Simulation summary

crystal, case, method, remark, result
reaction Mo(cyclo[CCHCHCHCH])(Cp)* → Mo(Cp)* + cyclo[CCHCHCHCH]* on Si-terminated hexagonal MoSi2(10-11), -, rev-vdW-DF2, the saddle has no imaginary mode on a rigid slab, Mo-C bond length in the transition state (breaking bond) 3.21 Å; Bader charge on the adsorbate in the transition state (net) -0.90 e; ZPVE correction to the forward barrier height -0.02 eV
elementary step Mo(C₆H₆)(CO)₃* → Mo(C₆H₆)(CO)₂* + CO* over Mo(110) in the presence of 9.1 preadsorbed NH species per nm², periodic surface cell of 1.75 square nanometres, rev-vdW-DF2, "the barrier may be too high, as the path starts above the reactants' lowest state; counts from the reactant's rearranged layer; the top may be too high, as its layer is in a higher form than the reactant's", "Mo-C bond length in the transition state (breaking bond) 2.86 Å; imaginary frequency of the transition state (magnitude, rigid slab) 36 cm-1; Bader charge on the adsorbate in the transition state (net) -2.54 e; ZPVE correction to the forward barrier height 0.01 eV"